Simulation summary

The etch step (*Ge)2(*SiCl)SiCl + Cl(g) → (*Ge)2SiCl2 + *SiCl• (Cl• breaking the Si-Si dimer bond; Ge in place of two of the site's Si neighbours) on Si(100)-(2×1) surface with every surface dimer terminated by one Cl per atom (1.18 nm² cell) was studied in r²SCAN+rVV10 (remark: without the halogen atom's spin-orbit coupling), where its ZPE correction to the adsorption energy before reaction equals 0.01 eV. The etch step (*O)2SiF2 + NH3(g) → (*O)SiF2(NH2) + *OH (NH3 breaking the Si-O back bond; once the site has reacted with 1 HF) on a-SiO2 surface with OH coverage of 4.1 nm⁻² (at the Si that starts bonded to F at 1.57, F at 1.58, O at 1.59 and O at 1.61 Å, whose 1.59 Å bond breaks, 1.45 nm² cell) was studied in r²SCAN+rVV10 (remark: one patch of a glass that a learned potential made; one site of one small amorphous model; the surface is metastable, as it has a lower form), where its zero-point energy correction to the adsorption energy prior to reaction equals 0.1 eV.